DFT results

With r²SCAN+rVV10, we obtain for the reaction Si2H6(g) → SiH3* + SiH3* (dissociative adsorption; SiH3 goes to the In atom and SiH3 to the P atom) at two top atoms that surface each other across a trough (bare In and bare P) on clean InP(110) surface (1.47 nm² cell) a saddle-point distance R(Si···In) of the bond formed in the reaction of 2.93 Å, a saddle-point distance R(Si···P) of the bond formed in the reaction of 2.56 Å and a Si-Si distance at the transition state (a bond that the reaction breaks) of 2.59 Å.